Computed values

* ZnInGaO4 (indium gallium zinc oxide) in R3m, #160, Ir_Zn center, ordered structure, charge state +3, phonon-carrier scattering neglected, directionally averaged: PBEsol (partly with r2SCAN force constants) + T-matrix and Boltzmann transport (remark: the same calculation in r2SCAN missed its lab check on dopants that give free carriers; the defect's scattering is probably a little low; the real, disordered material conducts heat much less well) phonon thermal conductivity at 300 K and a defect density of 1 × 10¹⁷ cm⁻³ 22.7 W/(m K), lattice thermal conductivity κ_L (300 K, 1e18 defects/cm³) 22.6 W/(m K), phonon contribution to the thermal conductivity at 300 K with 1 × 10¹⁹ defects per cm³ 21.1 W/(m K), lattice contribution to the thermal conductivity at 300 K with 1 × 10²⁰ defects per cm³ 15.4 W/(m K), κ_lat(300 K) at a defect concentration of 1×10²¹ cm⁻³ 7.91 W/(m K)
* wurtzite AlN in P63mc, As on Al's site, charge -1, 1 unpaired electron, no free-carrier scattering, 1e20 defects/cm³: r2SCAN + T-matrix and Boltzmann transport (remark: this method missed its lab check on dopants that give free carriers; the defect's scattering is probably a little low; leaves out scattering by the defect's spin or reorientation) phonon thermal conductivity normal to the c-axis at 300 K 105 W/(m K), c-axis lattice thermal conductivity κ_L at 300 K 106 W/(m K)